CrCu2Ag2Te4 in C2/m (lattice parameters set to Na2Cu2CrTe4 values) was studied in PBEsol, where its magnetization M equals 0.31 μB per atom.
InGa2Al2P5 in C2221 was studied in PBEsol (remark: doubtful: it relaxed to a cell whose proportions differ from the given one's by over 8%), where its electron band mass equals 0.35 m_0.
Within PET-OMat-S+D3(BJ) (machine-learned potential), Pb2KCsAs2 in P3m1 is found to have an atomic volume of 34.9 A^3/atom.
Within vdW-DF3-opt2, BaAsF in Cmcm (remark: doubtful: the k-mesh, or the interpolation on it, may be too coarse) is found to have a density of states within about 0.2 eV of the Fermi energy of 0.184 states/eV per atom.
W5Ti3 in Im-3m was studied in PBEsol, where its bulk modulus B0 equals 235 GPa.
Within BLYP, Pd4FeSi2 in R-3m is found to have a calculated energy gap of 0.00 eV.
Sn4CdZnO6 in Pm was studied in PBEsol, where its electron band mass equals 0.78 m_0.
Sr2NiWO6 in I4/m (-2% uniaxial strain along [001]) was studied in mBJ, where its electron band mass equals 2.38 m_0.
Within SCAN, Nb3ZrSi2 in Fmm2 is found to have a density of states within about 0.2 eV of the Fermi energy of 0.632 states/eV per atom.
CuNi2Zr3 in P4/mmm was studied in EAM (force field), where its atomic volume equals 15.8 A^3/atom.
3R-TaS2 in R3m was studied in r2SCAN+D3(BJ), where its calculated energy gap equals 0.00 eV.
Within GAM, NbAlSr2O6 in P4/mmm (P4/mmm ordering, 33% unlike pairs) is found to have an atomic volume of 12.4 A^3/atom.
simple hexagonal Si in P6/mmm (P6/mmm symmetry prior to optimization) was studied in vdW-DF-cx, where its calculated energy gap equals 0.00 eV. In experiments on Si (cubic, Fd-3m), the band gap is 1.12 eV (298 K).
Within PBEsol+D3, CdLiI3 in C2/m is found to have a calculated lowest direct bandgap of 2.579 eV.
Sn2InSb3 in Cm was studied in MACE-MPA-0 (machine-learned potential), where its lowest optical-branch frequency at the BZ center (negative for an imaginary mode) equals 14.22 1/cm.
Ru2FeNb3Ti6 in Cmmm (-1.5% [100] uniaxial strain) was studied in HSE06, where its density of states within about 0.4 eV of the Fermi energy equals 0.572 states/eV per atom, its total energy per atom referenced to zero strain equals 1.159 meV per atom and its longitudinal stress in uniaxial tension (+) or compression (−) equals -2.095 GPa.